Computed values

Compound	Case	Theory	Remark	Energy with respect to 0.5 rutile TiO$_2$ + 0.5 rutile SnO$_2$ [meV per formula unit]
rutile-type TiO$_2$–SnO$_2$ superlattice with (100) interfaces	2/2 cation-layer stacking, stress-free	DFT-LDA	not checked against measurements	73.6